Computed values

Crystal, Space group, Method, ΔHf [eV per atom]
Br1 Cl1 H1 Sc1, P-6m2, r2SCAN+rVV10, -1.71